Computed values

1. PbBi (C2/m), -1.6% biaxial strain in the (001) plane: PBE longest Pb bond length in the first coordination shell 3.397 Å, out-of-plane strain ε_⊥ for the (001) orientation 3.667 %